DFT results

Formula & Case & Theory & Remark & Result \\
\hline
adlayer of vtms on Cu(111) & 1.41 nm² cell, vtms: vinyltrimethylsilane, SiC5H12 & rev-vdW-DF2 & at best metastable in rev-vdW-DF2 & electron work function at a surface coverage of 2.8 nm⁻² 3.62 eV; average net Bader charge on each adsorbate at 2.8 nm^-2 -0.16 e \\
polar orthorhombic HfO₂ (space group 29) with a cation-site Ti fraction of 6.25% & (111) film, 0% biaxial strain, Hf₃₀Ti₂O₆₄ SQS cell, homogeneous polarization switching via Pbcm with O crossing the cation planes & HSE06 on r²SCAN+rVV10 geometries & not checked against measurements & ferroelectric switching energy barrier 181.6 meV per formula unit \\